DFT results

An O atom (neighbours Ga at 1.81 Å (which has 4 O), Zn at 1.94 Å (4 O), In at 2.27 Å (5 O); 2.98 Å from the defect) at an O vacancy (charge +1; the missing O was bonded to 4 In; nearest metals In at 2.0 Å, In at 2.0 Å, In at 2.3 Å, In at 3.6 Å and In at 3.7 Å) in amorphous In-Ga-Zn-O (In:Ga:Zn = 5:1:3) was studied in HSE06 on r²SCAN geometries (remark: a learned potential made the glass; it may ionize in a larger cell; this form is never the stable one in HSE06), where its spin-up minus spin-down s-electron count in the atomic PAW sphere equals 0.006 electrons and its p spin population ρp inside the atom's PAW sphere equals 0.042 electrons. An O atom (neighbours Ga at 1.81 Å (which has 4 O), Ga at 1.91 Å (6 O), In at 2.23 Å (6 O); H at 2.10 Å; 2.1 Å from the defect) at interstitial H (charge 0; as H on metal; nearest metals Zn at 1.7 Å, Ga at 2.2 Å, Ga at 2.7 Å, In at 2.9 Å and Zn at 3.2 Å) in amorphous InGaZnO4 (cooled at 3 K/ps) was studied in r²SCAN (remark: a learned potential made the glass; this form is never the stable one in HSE06), where its spin-up minus spin-down s-electron count in the atomic PAW sphere equals 0.005 electrons and its p spin population ρp inside the atom's PAW sphere equals 0.111 electrons. A Zn atom (neighbours O at 1.97, 2.01, 2.02 and 2.03 Å; H at 1.74 Å; nearest metal Zn at 2.86 Å; 1.74 Å from the defect) at interstitial H (charge 0; as H on metal; nearest metals Zn at 1.7 Å, Zn at 1.8 Å, Zn at 2.5 Å, Zn at 2.8 Å and Zn at 2.8 Å) in a-In-Zn-O (cation ratio In:Zn = 1:3) was studied in r²SCAN (remark: a learned potential made the glass; the structure isn't a minimum in HSE06; this form is never the stable one in HSE06), where its spin-up minus spin-down s-electron count in the atomic PAW sphere equals -0.010 electrons, its p spin population ρp inside the atom's PAW sphere equals 0.002 electrons and its local d spin magnetization in the PAW sphere equals 0.072 electrons. Within r²SCAN, an O atom (neighbours Zn at 1.93 Å (which has 4 O), Zn at 1.95 Å (4 O), Zn at 1.96 Å (3 O), In at 2.29 Å (6 O); 3.34 Å from the defect) at an O vacancy (charge +1; the missing O was bonded to 1 In and 2 Zn; nearest metals Zn at 1.7 Å, Zn at 1.9 Å, In at 2.4 Å, In at 3.4 Å and Zn at 3.6 Å) in a-In-Zn-O (cation ratio In:Zn = 1:1) (remark: a learned potential made the glass; it may ionize in a larger cell; this form is never the stable one in HSE06) is found to have a spin-up minus spin-down s-electron count in the atomic PAW sphere of 0.004 electrons and a p spin population ρp inside the atom's PAW sphere of 0.048 electrons. Within HSE06 on r²SCAN geometries, a Ga atom (neighbours O at 1.82, 1.82 and 1.86 Å; nearest metal Ga at 2.63 Å; 2.13 Å from the defect) at an O vacancy (charge +1; the missing O was bonded to 2 Ga and 1 Zn; nearest metals Ga at 1.1 Å, Ga at 2.1 Å, Zn at 2.4 Å, Zn at 3.1 Å and Zn at 3.6 Å) in amorphous In-Ga-Zn oxide (In:Ga:Zn = 1:3:6) (remark: a learned potential made the glass; this form is never the stable one in HSE06) is found to have a spin-up minus spin-down s-electron count in the atomic PAW sphere of 0.041 electrons, a p spin population ρp inside the atom's PAW sphere of 0.092 electrons and a local d spin magnetization in the PAW sphere of 0.020 electrons. An O atom (neighbours Ga at 1.84 Å (which has 3 O), In at 2.10 Å (6 O), In at 2.11 Å (5 O); 3.34 Å from the defect) at an O vacancy (charge +1; the missing O was bonded to 2 In and 2 Ga; nearest metals Ga at 1.8 Å, In at 2.5 Å, Ga at 2.6 Å, In at 2.8 Å and Ga at 3.4 Å) in a-In-Ga-O (cation ratio In:Ga = 2:1) was studied in LAK on r²SCAN geometries (remark: a learned potential made the glass; it may ionize in a larger cell; this form is never the stable one in HSE06), where its spin-up minus spin-down s-electron count in the atomic PAW sphere equals 0.005 electrons and its p spin population ρp inside the atom's PAW sphere equals 0.031 electrons. Within HSE06 on r²SCAN geometries, an In atom (neighbours O at 2.03, 2.07, 2.09 and 2.13 Å; nearest metal Ga at 3.00 Å; 2.09 Å from the defect) at an O vacancy (charge +1; the missing O was bonded to 2 In and 2 Ga; nearest metals Ga at 1.8 Å, In at 2.1 Å, In at 2.2 Å, Ga at 2.5 Å and Ga at 3.8 Å) in a-In-Ga-O (cation ratio In:Ga = 1:2) (remark: a learned potential made the glass; this form is never the stable one in HSE06) is found to have a spin-up minus spin-down s-electron count in the atomic PAW sphere of 0.011 electrons, a p spin population ρp inside the atom's PAW sphere of 0.011 electrons and a local d spin magnetization in the PAW sphere of 0.009 electrons. Within r²SCAN, an H atom (neighbours Zn at 1.69 Å (which has 3 O), Zn at 1.75 Å (4 O); nearest O at 2.53 and 2.77 Å) at an O vacancy holding two H (charge +1; as two H on metals; the missing O was bonded to 1 In and 3 Zn; nearest metals Zn at 1.8 Å, Zn at 2.1 Å, In at 2.1 Å, Zn at 2.6 Å and Zn at 3.5 Å) in amorphous In-Ga-Zn oxide (In:Ga:Zn = 1:1:2) (remark: a learned potential made the glass; this form is never the stable one in HSE06) is found to have a spin-up minus spin-down s-electron count in the atomic PAW sphere of 0.094 electrons. Within LAK on r²SCAN geometries, a Zn atom (neighbours O at 1.98, 1.98 and 2.00 Å; H at 1.82 Å; nearest metal In at 3.11 Å; 1.82 Å from the defect) at an O vacancy holding two H (charge +1; as two H on metals; the missing O was bonded to 1 In and 3 Zn; nearest metals Zn at 2.0 Å, Zn at 2.1 Å, In at 2.2 Å, Zn at 2.8 Å and Zn at 3.3 Å) in amorphous In-Ga-Zn-O (In:Ga:Zn = 3:1:1) (remark: a learned potential made the glass; the structure isn't a minimum in HSE06; this form is never the stable one in HSE06) is found to have a spin-up minus spin-down s-electron count in the atomic PAW sphere of -0.004 electrons, a p spin population ρp inside the atom's PAW sphere of 0.014 electrons and a local d spin magnetization in the PAW sphere of 0.033 electrons. Within HSE06 on r²SCAN geometries, a Ga atom (neighbours O at 1.82, 1.86 and 1.99 Å; nearest metal Zn at 3.02 Å; 1.7 Å from the defect) with the most spin in its sphere at an O vacancy (charge +1; the missing O was bonded to 1 Ga and 2 Zn; nearest metals Ga at 1.7 Å, Zn at 2.0 Å, Zn at 2.3 Å, Ga at 3.2 Å and Ga at 3.5 Å) in amorphous Ga-Zn oxide (Ga:Zn = 1:2) (remark: a learned potential made the glass; this form is never the stable one in HSE06) is found to have a spin-up minus spin-down s-electron count in the atomic PAW sphere of 0.098 electrons, a p spin population ρp inside the atom's PAW sphere of 0.096 electrons and a local d spin magnetization in the PAW sphere of 0.008 electrons. An In atom (neighbours O at 2.05, 2.12, 2.18, 2.29, 2.31 and 2.54 Å; nearest metal In at 3.23 Å; 4.47 Å from the defect) at an O vacancy (charge +1; the missing O was bonded to 4 In; nearest metals In at 1.7 Å, In at 2.4 Å, In at 2.5 Å, In at 2.8 Å and Zn at 3.6 Å) in amorphous In-Zn oxide (In:Zn = 2:1) was studied in r²SCAN (remark: a learned potential made the glass; it may ionize in a larger cell; this form is never the stable one in HSE06), where its spin-up minus spin-down s-electron count in the atomic PAW sphere equals 0.002 electrons, its p spin population ρp inside the atom's PAW sphere equals 0.000 electrons and its local d spin magnetization in the PAW sphere equals 0.001 electrons. A Zn atom (neighbours O at 1.94, 1.94, 2.02 and 2.04 Å; nearest metal Zn at 3.04 Å; 4.36 Å from the defect) at interstitial H (charge 0; as H on metal; nearest metals Zn at 1.7 Å, In at 2.5 Å, Zn at 3.1 Å, In at 3.1 Å and In at 3.3 Å) in amorphous In-Ga-Zn oxide (In:Ga:Zn = 5:1:6) was studied in LAK on r²SCAN geometries (remark: a learned potential made the glass; the structure isn't a minimum in HSE06; this form is never the stable one in HSE06), where its spin-up minus spin-down s-electron count in the atomic PAW sphere equals -0.001 electrons, its p spin population ρp inside the atom's PAW sphere equals 0.002 electrons and its local d spin magnetization in the PAW sphere equals 0.006 electrons.